Calculated properties

r2SCAN meta-GGA predicts that Y2RuCo (space group Fm-3m) has a bulk modulus B of 109 GPa.

rVV10 gives Sn2PtS6 (space group C2/m) a bulk modulus B of 41 GPa.

DFT (PBEsol) predicts that Pb substituting for Si (9-fold site) in ScRh3Si7 (space group R-3c) (1/28 substitution) has a density of states within about 0.4 eV of the Fermi energy of 0.218 states/eV per atom.

HSE06 hybrid DFT predicts that BeSiP2 (space group Pmn2_1) has a V/N of 16.6 Å³ per atom.